| Formula | Space group | System | Theory | Remark | Result |
|---|---|---|---|---|---|
| Al9 La1 Ni3(01-12) surface | R32 | top layer a half-occupied layer of LaAl, then Al, Al and 2 Ni | r2SCAN | - | work function 3.78 eV |
| Lu3SnC | Pm-3m | (110) surface, ending in half a plane of Lu over LuSnC | r2SCAN | - | surface energy 1.50 J/m2 |
| Cu1 Nb1 S3 | Pnma | small electron polaron | r2SCAN | no self-trapped carrier was found | trapping energy 0.00 eV |
| Ag2 Ge4 Pd2 Sr3(010) surface | Immm | top layer Ag2 Ge4 Pd2 Sr3, then Ag2 Ge4 Pd2 Sr3 | r2SCAN | - | tensile surface stress averaged over directions 0.6 N/m |
| lead hydroxide iodide | Pnma | sulfur-on-oxygen substitution (S_O), in equilibrium with the phases into which the crystal would decompose | r²SCAN with HSE06 band edges | - | formation energy with Fermi level at valence band top (charge +3) 0.39 eV; formation energy with Fermi level at valence band top (charge +2) 0.26 eV; formation energy with Fermi level at valence band top (charge +1) 0.84 eV; formation energy with Fermi level at valence band top (charge 0) 1.44 eV; formation energy with Fermi level at valence band top (charge -1) 5.09 eV; formation energy with Fermi level at valence band top (charge -2) 7.70 eV |
| monoclinic zirconium oxide | - | sulfur diffusing interstitially, 2+ charge state | HSE06 | In earlier runs, with structures that HSE06 relaxed itself, its barrier was 2.32 eV, so r2SCAN's may not suit this or the later methods; this method missed its lab check | migration barrier (within the (1 0 0) plane) 2.17 eV |
| Au1 K1 S5 | Ibam | hole trapped by its own lattice distortion | r2SCAN | no self-trapped carrier was found | trapping energy 0.00 eV |
| Cs3NaPt2(CN)8·3H2O(11-1) surface | C2/c | top layer H, then N2H, from the bulk band edges | r²SCAN+rVV10 | - | ionization energy 6.26 eV |